| compound | symmetry | case | expt. | method | remark | result |
|---|---|---|---|---|---|---|
| Zn4FeSc2Ge2 | I4/mmm, tetragonal | - | - | HSE06 hybrid DFT | - | electronic density of states near the Fermi level (within about 0.2 eV) 0.315 states/eV per atom; near-E_F spin polarization -22.91 %; maximum local spin moment 2.916 μ_B |
| PbSn3Rh2 | Fmm2, orthorhombic | - | - | PET-OMat-S (machine-learned potential) | - | frequency of the lowest Γ-point optical mode (negative values denote imaginary frequencies) 66.13 1/cm |
| BeO | P42/mnm | +1% biaxial strain in the (001) plane | unstrained BeO (bromellite, P63mc): highest zone-centre phonon = 1097 cm⁻¹ (Raman) | Tersoff (force field) | without LO-TO splitting | ω_max(Γ) 1261 1/cm |
| Bi5As4Se | Immm, orthorhombic | - | - | PET-OMat-S (machine-learned potential) | without LO-TO splitting | ω_max(Γ) 158 1/cm |